Compound & System & Theory & Remark & Result \\
\hline
a-Si$_{3}$N$_{4}$ surface bearing 4.3 NH$_{2}$ groups and 4.3 NH groups per nm² & reaction [C5H7O2]* + HfCl4 → Cl* + [C5H7O2]HfCl3 at a full inhibitor layer of acetylacetone (enol) (bound by Hacac + NH2* → C5H7O2* + NH3; 3.4 per nm²), less one molecule per cell,, slab cell with a surface area of 1.16 nm² & optB88-vdW//r2SCAN+rVV10 & not checked against measurements; its edge-sharing tetrahedra may be unusually reactive; one patch of a glass that a learned potential made; the slab has a lower form & energy of the adsorbed products relative to the separated reactants -0.51 eV \\
otherwise hydrogen-covered Si$_{0.5}$Ge$_{0.5}$(001)-(2×1) surface, epitaxially strained to the Si lattice parameter (−2.0%) & reaction Cl* + H* → HCl(g) (recombinative desorption) at neighbouring atoms of two dimers in one row (Si-Cl and Si-H), lateral cell area of 2.36 nm² & HSE06-D3(BJ)//r2SCAN+rVV10 & not checked against measurements; one random arrangement of the alloy & reaction energy to the separated products 3.22 eV; E$_{rxn}$, adsorbed final state, no desorption 2.92 eV; ΔE$_{des}$ of the gaseous product 0.31 eV \\
amorphous HfO$_{2}$ slab with a coverage of 6.7 OH nm⁻², holding the Ru(dmbd)(CO)$_{2}$ fragment left when Ru(dmbd)(CO)$_{3}$ loses CO & reaction Ru(dmbd)(CO)2* + H2 → Ru(dmbd)(CO)(H2)* + CO, slab cell with a surface area of 1.19 nm² & HSE06-D3(BJ)//r2SCAN+rVV10 & not checked against measurements; one patch of a glass that a learned potential made; the precursor's own reaction is doubtful & energy of the adsorbed products relative to the separated reactants 0.99 eV; overall energy change of reaction from isolated reactants to isolated products 1.23 eV; gaseous product desorption energy 0.24 eV \\
the reaction CH3CH2CH2* → CH3CH2CH* + H* on Sc/Si-terminated ScSi(010) (axes c < a < b) & - & r2SCAN+rVV10//rev-vdW-DF2 & not checked against measurements; the program warned about an electronic state & energy of reaction with all species adsorbed separately 0.84 eV \\
H$_{2}$* dissociation to 2 H* on CH$_{2}$CHCH$_{2}$/Mo(110) at a coverage of 1.8 CH$_{2}$CHCH$_{2}$/nm² & lateral cell area: 1.12 nm² & RPBE//rev-vdW-DF2 & not checked against measurements & energy of reaction with all species adsorbed separately -1.09 eV \\
OH-terminated amorphous TiO$_{2}$ (4.1 OH nm⁻²) & reaction Ru(tmm)(CO)3 → Ru(tmm)(CO)2* + CO (Ru(tmm)(CO)3 = tricarbonyl(trimethylenemethane)ruthenium) at a full inhibitor layer of acetylacetone (enol) (bound by Hacac + OH* → C5H7O2* + H2O; 2.0 per nm²), less one molecule per cell,, slab cell with a surface area of 1.46 nm² & rev-vdW-DF2//r2SCAN+rVV10 & not checked against measurements; one patch of a glass that a learned potential made & energy of the adsorbed products relative to the separated reactants 0.56 eV; overall energy change of reaction from isolated reactants to isolated products 0.78 eV \\
pristine Ru(0001) & reaction [C2H5O]* + Hf(MeCp)2Me(OMe) → Me* + [C2H5O]Hf(MeCp)2(OMe) (Hf(MeCp)2Me(OMe) = methoxo(methyl)bis(methylcyclopentadienyl)hafnium) at a full inhibitor layer of ethanol (bound by EtOH → C2H5O* + ½ H2; 5.7 per nm²), slab cell with a surface area of 1.57 nm² & r2SCAN+rVV10 & not checked against measurements & energy of the adsorbed products relative to the separated reactants -0.22 eV \\
the reaction cyclo[CH(SiCl3)CHCHCHCH]* → cyclo[CH(SiCl2)CHCHCHCH]* + Cl* on Si-terminated Mo3Si(110) & - & r2SCAN+rVV10//rev-vdW-DF2 & not checked against measurements & energy of reaction with all species adsorbed separately -1.51 eV \\
elementary step cyclo[CH$_{2}$CH$_{2}$CH$_{2}$CH$_{2}$CH$_{2}$CH$_{2}$CH$_{2}$CH]* → cyclo[CH$_{2}$CH$_{2}$CH$_{2}$CH$_{2}$CH$_{2}$CH$_{2}$CHCH]* + H* on the Rh(211) surface & - & r2SCAN+rVV10//rev-vdW-DF2 & not checked against measurements; the slab's lower magnetic state isn't used & energy of reaction with all species adsorbed separately -0.73 eV \\
Br atom transfer from adsorbed SiBrCl$_{3}$ to the Si-terminated NbSi$_{2}$(10$\bar{1}$2) surface, leaving SiCl$_{3}$* & - & optB88-vdW//rev-vdW-DF2 & not checked against measurements & energy of reaction with all species adsorbed separately -1.20 eV \\
dissociation of adsorbed C$_{2}$H$_{5}$ into adsorbed CH$_{3}$CH and H on W(110) & - & rev-vdW-DF2 & not checked against measurements & energy of reaction with all species adsorbed separately -0.49 eV \\
surface reaction Rh(CH$_{2}$CHCH$_{2}$)(CO)$_{2}$* → Rh(CH$_{2}$CHCH)(CO)$_{2}$* + H* on the Si-terminated MnP-type RhSi(011) surface (axes b < a < c) & - & rev-vdW-DF2 & this method puts whole depositions too far uphill & energy of reaction with all species adsorbed separately -0.01 eV \\